{"formula": "Rh ad-cluster of 3 atoms on Ru(0001)", "case": "lowest form found, unreacted with the surface", "xc": "PBEsol", "remark": "the same calculation in r2SCAN+rVV10 missed its lab check; a cluster changed between flat and heaped in this method", "binding energy per atom against isolated adatoms (positive if bound) [eV]": 0.33, "energy to detach one atom as an isolated adatom [eV]": 0.63, "energy per atom relative to the bulk metal [eV]": 0.63, "binding energy per atom against free atoms (positive if bound) [eV]": 6.04}
{"formula": "Rh ad-cluster of 3 atoms on Ag(111)", "case": "lowest form found, unreacted with the surface", "xc": "PBEsol", "remark": "the same calculation in r2SCAN+rVV10 missed its lab check", "binding energy per atom against isolated adatoms (positive if bound) [eV]": 1.11, "energy to detach one atom as an isolated adatom [eV]": 1.89, "energy per atom relative to the bulk metal [eV]": 2.17, "binding energy per atom against free atoms (positive if bound) [eV]": 4.51}
{"formula": "Ir_2 on clean monoclinic HfO2(-111)", "case": "lowest form found, unreacted with the surface", "xc": "PBEsol", "remark": "the same calculation in r2SCAN+rVV10 missed its lab check; rests on an intact structure that is metastable against reacting with the surface", "binding energy per atom against isolated adatoms (positive if bound) [eV]": 1.33, "energy to detach one atom as an isolated adatom [eV]": 2.66, "energy per atom relative to the bulk metal [eV]": 3.53, "binding energy per atom against free atoms (positive if bound) [eV]": 4.84}
{"formula": "W_4/ML-MoS2 (ML = monolayer)", "case": "lowest form found, unreacted with the surface", "xc": "rev-vdW-DF2", "remark": "the same calculation in r2SCAN+rVV10 missed its lab check; rests on an intact structure that is metastable against reacting with the surface", "binding energy per atom against isolated adatoms (positive if bound) [eV]": 3.01, "energy to detach one atom as an isolated adatom [eV]": 5.27, "energy per atom relative to the bulk metal [eV]": 3.43, "binding energy per atom against free atoms (positive if bound) [eV]": 5.30}
{"formula": "W ad-cluster of 4 atoms on Ti(0001)", "case": "lowest form found, unreacted with the surface", "xc": "RPBE", "remark": "the same calculation in r2SCAN+rVV10 missed its lab check; the slab's magnetism may be an artefact", "binding energy per atom against isolated adatoms (positive if bound) [eV]": 0.90, "energy per atom relative to the bulk metal [eV]": 1.35, "binding energy per atom against free atoms (positive if bound) [eV]": 6.30, "energy to split into adsorbed clusters of 2 and 2 atoms [eV]": 1.80}
{"formula": "silver cluster (n = 2) on a graphene support", "case": "lowest form found, unreacted with the surface", "xc": "r2SCAN+rVV10", "remark": "this method missed its lab check", "binding energy per atom against isolated adatoms (positive if bound) [eV]": 0.89, "energy to detach one atom as an isolated adatom [eV]": 1.78, "energy per atom relative to the bulk metal [eV]": 2.01, "binding energy per atom against free atoms (positive if bound) [eV]": 1.16}
{"formula": "2-atom cobalt cluster supported on bare β-Mo2N(001)", "case": "lowest form found, unreacted with the surface", "xc": "RPBE", "remark": "the same calculation in r2SCAN+rVV10 missed its lab check; rests on an intact structure that is metastable against reacting with the surface; its magnetic state differs between methods", "binding energy per atom against isolated adatoms (positive if bound) [eV]": -0.01, "energy to detach one atom as an isolated adatom [eV]": -0.02, "energy per atom relative to the bulk metal [eV]": 1.17, "binding energy per atom against free atoms (positive if bound) [eV]": 3.18}
{"formula": "a 3-atom Mo cluster on Si(110), with one H on each top Si atom", "case": "lowest form found, including any reaction with the surface", "xc": "rev-vdW-DF2", "remark": "the same calculation in r2SCAN+rVV10 missed its lab check; it reacts with the surface, and a lower structure may well be missing", "binding energy per atom against isolated adatoms (positive if bound) [eV]": 0.87, "energy per atom relative to the bulk metal [eV]": 2.19, "binding energy per atom against free atoms (positive if bound) [eV]": 4.57}
{"formula": "supported Rh_4 cluster on bare AlN(10-10)", "case": "lowest form found, unreacted with the surface", "xc": "PBEsol", "remark": "the same calculation in r2SCAN+rVV10 missed its lab check; a larger cell may hold a lower, longer shape", "binding energy per atom against isolated adatoms (positive if bound) [eV]": 0.79, "energy to detach one atom as an isolated adatom [eV]": 0.92, "energy per atom relative to the bulk metal [eV]": 1.80, "binding energy per atom against free atoms (positive if bound) [eV]": 4.87, "energy to split into adsorbed clusters of 2 and 2 atoms [eV]": 0.95}
{"formula": "Ag_5 on bare wz-ZnO(10-10)", "case": "lowest form found, unreacted with the surface", "xc": "PBEsol", "remark": "the same calculation in r2SCAN+rVV10 missed its lab check", "binding energy per atom against isolated adatoms (positive if bound) [eV]": 0.99, "energy to detach one atom as an isolated adatom [eV]": 1.25, "energy per atom relative to the bulk metal [eV]": 0.91, "binding energy per atom against free atoms (positive if bound) [eV]": 2.17, "energy to split into adsorbed clusters of 3 and 2 atoms [eV]": 0.86}
{"formula": "Cu_3 on one layer of hexagonal BN (h-BN)", "case": "lowest form found, unreacted with the surface", "xc": "r2SCAN+rVV10", "remark": "this method missed its lab check", "binding energy per atom against isolated adatoms (positive if bound) [eV]": 1.17, "energy to detach one atom as an isolated adatom [eV]": 1.36, "energy per atom relative to the bulk metal [eV]": 2.39, "binding energy per atom against free atoms (positive if bound) [eV]": 1.75}
{"formula": "supported Ni_2 cluster on bare TiN(100)", "case": "lowest form found, unreacted with the surface", "xc": "r2SCAN+rVV10", "remark": "this method missed its lab check", "binding energy per atom against isolated adatoms (positive if bound) [eV]": 0.57, "energy to detach one atom as an isolated adatom [eV]": 1.15, "energy per atom relative to the bulk metal [eV]": 1.61, "binding energy per atom against free atoms (positive if bound) [eV]": 3.23}
{"formula": "Au_6/ML-WS2 (ML = monolayer)", "case": "lowest form found, unreacted with the surface", "xc": "rev-vdW-DF2", "remark": "the same calculation in r2SCAN+rVV10 missed its lab check", "binding energy per atom against isolated adatoms (positive if bound) [eV]": 1.42, "energy to detach one atom as an isolated adatom [eV]": 2.26, "energy per atom relative to the bulk metal [eV]": 1.12, "binding energy per atom against free atoms (positive if bound) [eV]": 2.25, "energy to split into adsorbed clusters of 4 and 2 atoms [eV]": 1.51, "energy to split into adsorbed clusters of 3 and 3 atoms [eV]": 2.54}
{"formula": "3-atom Co cluster on bare NiSi(010), in the setting Pnma, whose b is the shortest axis", "case": "lowest form found, including any reaction with the surface", "xc": "r2SCAN+rVV10", "remark": "this method missed its lab check; may include a change of the surface itself; it reacts with the surface, and a lower structure may well be missing; the thin slab distorts; the surface is metastable, as it has a lower form", "binding energy per atom against isolated adatoms (positive if bound) [eV]": 0.06, "binding energy per atom against free atoms (positive if bound) [eV]": 5.09}
{"formula": "Mo_2/1T-HfS2 (monolayer)", "case": "lowest form found, unreacted with the surface", "xc": "r2SCAN+rVV10", "remark": "this method missed its lab check; rests on an intact structure that is metastable against reacting with the surface", "binding energy per atom against isolated adatoms (positive if bound) [eV]": -0.30, "energy to detach one atom as an isolated adatom [eV]": -0.59, "energy per atom relative to the bulk metal [eV]": 3.21, "binding energy per atom against free atoms (positive if bound) [eV]": 2.78}
{"formula": "Rh_4 on α-cristobalite SiO2(101) with 4.9 Cl/nm²", "case": "lowest form found, unreacted with the surface", "xc": "HSE06+D3(BJ)//r2SCAN+rVV10", "remark": "the same calculation in r2SCAN+rVV10 missed its lab check; rests on an intact structure that is metastable against reacting with the surface", "binding energy per atom against isolated adatoms (positive if bound) [eV]": 1.04, "binding energy per atom against free atoms (positive if bound) [eV]": 2.27, "energy to split into adsorbed clusters of 2 and 2 atoms [eV]": 2.88}
{"formula": "2-atom iridium cluster supported on bare β-Si3N4(0001)", "case": "lowest form found, unreacted with the surface", "xc": "HSE06+D3(BJ)//r2SCAN+rVV10", "remark": "the same calculation in r2SCAN+rVV10 missed its lab check; the surface is metastable, as it has a lower form", "binding energy per atom against isolated adatoms (positive if bound) [eV]": 0.30, "energy to detach one atom as an isolated adatom [eV]": 0.60, "binding energy per atom against free atoms (positive if bound) [eV]": 6.08}
{"formula": "Mo_3/1T-PtSe2 (monolayer)", "case": "lowest form found, unreacted with the surface", "xc": "PBEsol", "remark": "the same calculation in r2SCAN+rVV10 missed its lab check; rests on an intact structure that is metastable against reacting with the surface; a lower structure may have been missed; the program warned about an electronic state; the flat form isn't level", "binding energy per atom against isolated adatoms (positive if bound) [eV]": 1.52, "energy to detach one atom as an isolated adatom [eV]": 2.79}
{"formula": "a 2-atom Ta cluster on bare WC(0001), ending in W", "case": "lowest form found, unreacted with the surface", "xc": "r2SCAN+rVV10", "remark": "this method missed its lab check", "binding energy per atom against isolated adatoms (positive if bound) [eV]": 0.26, "energy to detach one atom as an isolated adatom [eV]": 0.52, "energy per atom relative to the bulk metal [eV]": 1.39, "binding energy per atom against free atoms (positive if bound) [eV]": 6.92}
{"formula": "Re_3/ML-WSe2 (ML = monolayer)", "case": "lowest form found, unreacted with the surface", "xc": "r2SCAN+rVV10", "remark": "this method missed its lab check; rests on an intact structure that is metastable against reacting with the surface", "binding energy per atom against isolated adatoms (positive if bound) [eV]": 2.48, "energy to detach one atom as an isolated adatom [eV]": 3.78, "energy per atom relative to the bulk metal [eV]": 4.68, "binding energy per atom against free atoms (positive if bound) [eV]": 3.28}
{"formula": "cluster of 3 Mo atoms on the clean rutile TiO2(110) surface", "case": "lowest form found, unreacted with the surface", "xc": "r2SCAN+rVV10", "remark": "this method missed its lab check; depends on the slab's thickness", "binding energy per atom against isolated adatoms (positive if bound) [eV]": 0.99, "energy to detach one atom as an isolated adatom [eV]": 1.48, "energy per atom relative to the bulk metal [eV]": 2.57, "binding energy per atom against free atoms (positive if bound) [eV]": 3.42}
{"formula": "supported Sn_4 cluster on bare MgO(100)", "case": "lowest form found, unreacted with the surface", "xc": "rev-vdW-DF2", "remark": "the same calculation in r2SCAN+rVV10 missed its lab check; the flat form isn't level", "binding energy per atom against isolated adatoms (positive if bound) [eV]": 1.38, "energy to detach one atom as an isolated adatom [eV]": 2.31, "energy to split into adsorbed clusters of 2 and 2 atoms [eV]": 1.73}
{"formula": "a 3-atom Cu cluster on Mo(110), with half a layer of O in threefold hollows (2×1)", "case": "lowest form found, unreacted with the surface", "xc": "r2SCAN+rVV10", "remark": "this method missed its lab check", "binding energy per atom against isolated adatoms (positive if bound) [eV]": 0.29, "energy per atom relative to the bulk metal [eV]": 0.85, "binding energy per atom against free atoms (positive if bound) [eV]": 3.29}
{"formula": "In ad-cluster of 3 atoms on Al(111)", "case": "lowest form found, unreacted with the surface", "xc": "PBEsol", "remark": "the same calculation in r2SCAN+rVV10 missed its lab check", "binding energy per atom against isolated adatoms (positive if bound) [eV]": 0.17, "energy to detach one atom as an isolated adatom [eV]": 0.31, "binding energy per atom against free atoms (positive if bound) [eV]": 2.68}
{"formula": "Mg ad-cluster of 4 atoms on Cu(111)", "case": "lowest form found, unreacted with the surface", "xc": "r2SCAN+rVV10", "remark": "this method missed its lab check", "binding energy per atom against isolated adatoms (positive if bound) [eV]": -0.07, "energy per atom relative to the bulk metal [eV]": -0.17, "binding energy per atom against free atoms (positive if bound) [eV]": 1.99, "energy to split into adsorbed clusters of 2 and 2 atoms [eV]": 0.08}
{"formula": "Rh4 cluster adsorbed on clean alpha-Al2O3(0001)", "case": "lowest form found, unreacted with the surface", "xc": "r2SCAN+rVV10", "remark": "this method missed its lab check; the flat form isn't level", "binding energy per atom against isolated adatoms (positive if bound) [eV]": 1.39, "energy to detach one atom as an isolated adatom [eV]": 2.41, "energy per atom relative to the bulk metal [eV]": 2.29, "binding energy per atom against free atoms (positive if bound) [eV]": 3.50, "energy to split into adsorbed clusters of 2 and 2 atoms [eV]": 2.78}
{"formula": "supported Pd_4 cluster on bare θ-TaN(0001), Ta-terminated", "case": "lowest form found, unreacted with the surface", "xc": "PBEsol", "remark": "the same calculation in r2SCAN+rVV10 missed its lab check; a larger cell may hold a lower, longer shape", "binding energy per atom against isolated adatoms (positive if bound) [eV]": 0.04, "energy to detach one atom as an isolated adatom [eV]": 0.07, "energy per atom relative to the bulk metal [eV]": -1.02, "binding energy per atom against free atoms (positive if bound) [eV]": 5.46, "energy to split into adsorbed clusters of 2 and 2 atoms [eV]": 0.17}
{"formula": "Ru_3 on tetragonal W2N (β-Mo2N type), clean (001) surface", "case": "lowest form found, unreacted with the surface", "xc": "r2SCAN+rVV10", "remark": "this method missed its lab check; rests on an intact structure that is metastable against reacting with the surface; the slab's magnetism may be an artefact; the surface is metastable, as it has a lower form", "binding energy per atom against isolated adatoms (positive if bound) [eV]": 0.08, "energy to detach one atom as an isolated adatom [eV]": 0.46, "energy per atom relative to the bulk metal [eV]": 0.96, "binding energy per atom against free atoms (positive if bound) [eV]": 5.71}
{"formula": "Ir ad-cluster of 6 atoms on Co(0001)", "case": "lowest form found, unreacted with the surface", "xc": "RPBE", "remark": "the same calculation in r2SCAN+rVV10 missed its lab check; a larger cell may hold a lower, longer shape", "binding energy per atom against isolated adatoms (positive if bound) [eV]": 0.69, "energy per atom relative to the bulk metal [eV]": 0.86, "binding energy per atom against free atoms (positive if bound) [eV]": 5.67, "energy to split into adsorbed clusters of 3 and 3 atoms [eV]": 2.07}
{"formula": "a 6-atom Ru cluster on bare TaC(100)", "case": "lowest form found, unreacted with the surface", "xc": "RPBE", "remark": "the same calculation in r2SCAN+rVV10 missed its lab check; a larger cell may hold a lower, longer shape", "binding energy per atom against isolated adatoms (positive if bound) [eV]": 0.72, "energy to detach one atom as an isolated adatom [eV]": 0.79, "energy per atom relative to the bulk metal [eV]": 1.04, "binding energy per atom against free atoms (positive if bound) [eV]": 4.94, "energy to split into adsorbed clusters of 4 and 2 atoms [eV]": 1.09, "energy to split into adsorbed clusters of 3 and 3 atoms [eV]": 0.89}